Calculations on Cr3GaN (P21/m) with r2SCAN yield a volume of 12.2 Å³/atom.
With r2SCAN+rVV10, we obtain for C₁₂H₈FN₂O₂V (P1̄, #2) an electron mass (at 15° from [10−1]) of 3.4 m_e and an electron mass (at 6° from [101]) of 14 m_e.
With r2SCAN, we obtain for ScCuZn₃ (P2₁/m, #11) a mean Bader basin volume (Sc) of 11.9 Å³, a mean Bader basin volume (Cu) of 16.6 Å³ and a mean Bader basin volume (Zn) of 16.3 Å³.
With r2SCAN, we obtain for Lu₂Mo₃O₁₂ (Pbcn, #60) an electrons per atom (filled shells, Lu 5d) of 1.1, a band centre from the valence band top (filled shells, Lu 5d) of -2.39 eV, an electrons per atom (filled shells, Lu 4f) of 14, a band centre from the valence band top (filled shells, Lu 4f) of -1.06 eV, an electrons per atom (filled shells, Mo 4d) of 3.4 and a band centre from the valence band top (filled shells, Mo 4d) of -3.39 eV.